First-principles data

[Boltzmann equation in r2SCAN] Cs2K2Cd3O5 [P-1, No. 2]: off-diagonal share of κ_lat at room temperature with the r2SCAN meta-GGA = 31.34 %, r2SCAN Boltzmann-transport lattice thermal conductivity anisotropy (highest/lowest direction) at room temperature = 1.35, lattice thermal conductivity along the least conductive direction at room temperature (BTE, r2SCAN) = 0.74 W/m·K, mean relative phonon linewidth at room temperature (r2SCAN) = 5.3 %, isotropic average of the lattice thermal conductivity tensor at room temperature (Boltzmann transport, r2SCAN meta-GGA) = 0.87 W/m·K
[Boltzmann equation in r2SCAN] wurtzite ZnTe: off-diagonal share of κ_lat at room temperature with the r2SCAN meta-GGA = 0.27 %, r2SCAN Boltzmann-transport lattice thermal conductivity anisotropy (highest/lowest direction) at room temperature = 1.03, lattice thermal conductivity along the least conductive direction at room temperature (BTE, r2SCAN) = 15.67 W/m·K, mean relative phonon linewidth at room temperature (r2SCAN) = 1.0 %, isotropic average of the lattice thermal conductivity tensor at room temperature (Boltzmann transport, r2SCAN meta-GGA) = 15.85 W/m·K [experiment: ZnTe (F-43m): thermal conductivity = 0.18 W/(cm K) (300 K, lattice part)]
[Boltzmann equation in r2SCAN] HfSnO4 [Cmmm, No. 65]: off-diagonal share of κ_lat at room temperature with the r2SCAN meta-GGA = 1.01 %, r2SCAN Boltzmann-transport lattice thermal conductivity anisotropy (highest/lowest direction) at room temperature = 1.84, lattice thermal conductivity along the least conductive direction at room temperature (BTE, r2SCAN) = 25.40 W/m·K, mean relative phonon linewidth at room temperature (r2SCAN) = 1.0 %, isotropic average of the lattice thermal conductivity tensor at room temperature (Boltzmann transport, r2SCAN meta-GGA) = 33.10 W/m·K
[Boltzmann equation in r2SCAN] SrMgCl4 [I41/a, No. 88]: off-diagonal share of κ_lat at room temperature with the r2SCAN meta-GGA = 21.9 %, r2SCAN Boltzmann-transport lattice thermal conductivity anisotropy (highest/lowest direction) at room temperature = 1.11, lattice thermal conductivity along the least conductive direction at room temperature (BTE, r2SCAN) = 1.12 W/m·K, mean relative phonon linewidth at room temperature (r2SCAN) = 4.2 %, isotropic average of the lattice thermal conductivity tensor at room temperature (Boltzmann transport, r2SCAN meta-GGA) = 1.21 W/m·K
[Boltzmann equation in r2SCAN] Zn2AlO2N [Cmc21, No. 36]: off-diagonal share of κ_lat at room temperature with the r2SCAN meta-GGA = 0.74 %, r2SCAN Boltzmann-transport lattice thermal conductivity anisotropy (highest/lowest direction) at room temperature = 1.13, lattice thermal conductivity along the least conductive direction at room temperature (BTE, r2SCAN) = 23.57 W/m·K, mean relative phonon linewidth at room temperature (r2SCAN) = 1.0 %, isotropic average of the lattice thermal conductivity tensor at room temperature (Boltzmann transport, r2SCAN meta-GGA) = 25.53 W/m·K
[Boltzmann equation in r2SCAN] La3YO6 [R-3, No. 148]: off-diagonal share of κ_lat at room temperature with the r2SCAN meta-GGA = 5.74 %, r2SCAN Boltzmann-transport lattice thermal conductivity anisotropy (highest/lowest direction) at room temperature = 1.16, lattice thermal conductivity along the least conductive direction at room temperature (BTE, r2SCAN) = 6.59 W/m·K, mean relative phonon linewidth at room temperature (r2SCAN) = 2.2 %, isotropic average of the lattice thermal conductivity tensor at room temperature (Boltzmann transport, r2SCAN meta-GGA) = 7.28 W/m·K
[Boltzmann equation in r2SCAN] NiVO4 [C2/m, No. 12]: off-diagonal share of κ_lat at room temperature with the r2SCAN meta-GGA = 6.30 %, mean relative phonon linewidth at room temperature (r2SCAN) = 2.7 %
[Boltzmann equation in r2SCAN] CaGd2Te4 [P2/m, No. 10]: off-diagonal share of κ_lat at room temperature with the r2SCAN meta-GGA = 2.95 %, mean relative phonon linewidth at room temperature (r2SCAN) = 1.3 %
[Boltzmann equation in r2SCAN] Cu2ZnSiTeSe3 [Cm, No. 8]: off-diagonal share of κ_lat at room temperature with the r2SCAN meta-GGA = 2.02 %, r2SCAN Boltzmann-transport lattice thermal conductivity anisotropy (highest/lowest direction) at room temperature = 1.08, lattice thermal conductivity along the least conductive direction at room temperature (BTE, r2SCAN) = 5.09 W/m·K, mean relative phonon linewidth at room temperature (r2SCAN) = 2.1 %, isotropic average of the lattice thermal conductivity tensor at room temperature (Boltzmann transport, r2SCAN meta-GGA) = 5.25 W/m·K
[Boltzmann equation in r2SCAN] Mg3WO6 [R-3, No. 148]: off-diagonal share of κ_lat at room temperature with the r2SCAN meta-GGA = 21.84 %, r2SCAN Boltzmann-transport lattice thermal conductivity anisotropy (highest/lowest direction) at room temperature = 1.12, lattice thermal conductivity along the least conductive direction at room temperature (BTE, r2SCAN) = 3.38 W/m·K, mean relative phonon linewidth at room temperature (r2SCAN) = 3.8 %, isotropic average of the lattice thermal conductivity tensor at room temperature (Boltzmann transport, r2SCAN meta-GGA) = 3.65 W/m·K
[Boltzmann equation in r2SCAN] Ca3IrO6 [R-3, No. 148]: off-diagonal share of κ_lat at room temperature with the r2SCAN meta-GGA = 4.76 %, mean relative phonon linewidth at room temperature (r2SCAN) = 1.5 %
[Boltzmann equation in r2SCAN] BeSnAsP [Cc, No. 9]: off-diagonal share of κ_lat at room temperature with the r2SCAN meta-GGA = 0.11 %, r2SCAN Boltzmann-transport lattice thermal conductivity anisotropy (highest/lowest direction) at room temperature = 1.10, lattice thermal conductivity along the least conductive direction at room temperature (BTE, r2SCAN) = 26.67 W/m·K, mean relative phonon linewidth at room temperature (r2SCAN) = 0.4 %, isotropic average of the lattice thermal conductivity tensor at room temperature (Boltzmann transport, r2SCAN meta-GGA) = 28.07 W/m·K